Calculated properties

We ran phonons alone in r²SCAN, at 300 K on Cd3InO4 (I-42m) and found that its mean free path of electrons at 300 K in r2SCAN, with any correction for spin-orbit coupling is 19.1 nm and its phonon-limited resistivity at 300 K is 17.58 μΩ cm. We ran r²SCANh on LuGaO3 (P6_3cm) and found that its static dielectric constant is 12.